When an inhibitor layer of butyl(dimethylamino)dimethylsilane (bound by SiMe2(nBu)(NMe2) + H* → SiC6H15* + C2H7N) on methylated a-SiO2 slab modeling SiOCH, bearing 2.8 Si-CH3 groups and 1.4 OH groups per nm² (1.45 nm² surface unit cell) is calculated with optB88-vdW//r2SCAN+rVV10 (remark: r2SCAN+rVV10 missed its lab check on layers' densities and losses; another form might fill its gaps; one patch of a glass that a learned potential made; the slab may have a lower form), the differential adsorption reaction energy per molecule, 0 → 0.7 molecules/nm² (negative = exothermic) is -1.47 eV and the differential adsorption reaction energy per molecule, 0.7 → 1.4 molecules/nm² (negative = exothermic) is -0.01 eV.
When an ordered monolayer of the thiol C11H25NS (R-SH → RS* + ½ H2, R = 11-aminoundecyl) on bare Au(111) surface is calculated with optB88-vdW on rev-vdW-DF2 geometries (remark: not checked against measurements; without the metal adatoms that real thiolates bind; without the herringbone reconstruction; a small difference, which magnifies errors), the incremental reaction energy per added molecule (3.92 → 4.58 nm⁻², negative if exothermic) is -2.2 eV and the incremental reaction energy per added molecule (4.58 → 5.49 nm⁻², negative if exothermic) is -1.2 eV.
We ran r2SCAN+rVV10 on rev-vdW-DF2 geometries on an ordered monolayer of the thiol C11H22S (R-SH → RS* + H*, R = undec-10-enyl, H* on a surface anion) on pristine (-111) facet of monoclinic-phase HfO2 (remark: not checked against measurements; a small difference, which magnifies errors; at one density or more, protons moved, so the layer isn't quite the equation's product) and found that its incremental reaction energy per added molecule (2.29 → 4.58 nm⁻², negative if exothermic) is -1.6 eV.
We ran optB88-vdW//r2SCAN+rVV10 on an inhibitor layer of acetic acid (bound by AcOH + OH* → C2H3O2* + H2O) on amorphous Al2O3 with 7.2 OH per nm² (1.11 nm² cell) (remark: r2SCAN+rVV10 missed its lab check on layers' densities and losses; one patch of a glass that a learned potential made; the slab has a lower form) and found that its differential adsorption reaction energy per molecule, 0 → 0.9 molecules/nm² (negative = exothermic) is -0.74 eV, its differential adsorption reaction energy per molecule, 0.9 → 1.8 molecules/nm² (negative = exothermic) is -0.76 eV, its differential adsorption reaction energy per molecule, 1.8 → 2.7 molecules/nm² (negative = exothermic) is -0.94 eV, its differential adsorption reaction energy per molecule, 2.7 → 3.6 molecules/nm² (negative = exothermic) is -0.27 eV and its differential adsorption reaction energy per molecule, 3.6 → 4.5 molecules/nm² (negative = exothermic) is 0.39 eV.